First-principles data

formula, space group, system, method, remark, electron effective mass m* [m0]
BaHf₂O₆Sr, P4/mmm, shear strain of +2.25% between the [001] and [110] directions, GLLB-SC, doubtful: the result may have an error that comes from the set-up or the analysis, 0.56
HfSiC2, R3m, "+3% biaxial strain in the (0001) plane, other dimensions held", PBEsol, doubtful, 0.90